DFT results

[MACE-MPA-0 (machine-learned potential)] AgOsO4 (space group I-4) (remark: doubtful: it relaxed to a cell whose proportions differ from the given one's by over 8%): bulk modulus B0 = 12 GPa
[HSE06] MoNbZr2N4 (space group Pmm2): density of states N(E) averaged over approximately EF ± 0.2 eV = 0.350 states/eV per atom